First-principles data

| Crystal | Symmetry | Method | Result |
|---|---|---|---|
| CeVI6 | P-31m | DFT-HSE06 | size of the largest magnetic moment inside any vanadium atomic sphere 2.09 μB; size of the largest magnetic moment inside any cerium atomic sphere 0.94 μB |
| Ba2ZnSe2F2 | P-4m2 | r2SCAN shifted to the HSE06 gap | direct-transition absorption onset at α = 1 × 10⁴ cm⁻¹ 2.95 eV; calculated absorption onset relative to the band gap 0.14 eV; direct-transition absorption onset at α = 10 × 10⁴ cm⁻¹ 3.89 eV; optical absorption coefficient for vertical transitions at a wavelength of 589 nm 0.00 per μm; ideal solar cell efficiency for a 0.5 μm thick absorber with direct absorption only 5.1 % |
| Ba2CaBi2CuF14 | C2/c | r2SCAN+U | main component Vzz of the EFG tensor at Cu -22.0 ×10²¹ V/m²; asymmetry parameter of the electric field gradient at Cu 0.58; Cu quadrupolar coupling magnitude 117 MHz; Cu NQR frequency ν_NQR (highest line) 61.7 MHz |
| Ca8In2Ga | C2/m | DFT-r2SCAN | ΔEf -0.40 eV per atom |
| BaZn2SnBi | P4/nmm | r2SCAN+rVV10 | V/N 26.6 Å^3/atom |
| Ba2AgIn | P21/m | DFT-r2SCAN | Re(ε) at 633 nm -3.8; imaginary permittivity ε″ at 633 nm 12 |
| RaY2CoO5 | Immm | r2SCAN+U shifted to the HSE06 gap | static index of refraction (electronic only) 2.04; high-frequency dielectric constant 4.14; 589 nm refractive index 2.08; Δn (long-wavelength limit) 0.019; birefringence at 589 nm 0.023; Abbe coefficient 35 |
| NaMgAs | P4/nmm | r2SCAN shifted to the HSE06 gap | calculated absorption onset relative to the band gap 0.05 eV; direct-transition absorption onset at α = 10 × 10⁴ cm⁻¹ 2.97 eV; optical absorption coefficient for vertical transitions at a wavelength of 589 nm 2.8 per μm; ideal solar cell efficiency for a 0.5 μm thick absorber with direct absorption only 25.1 % |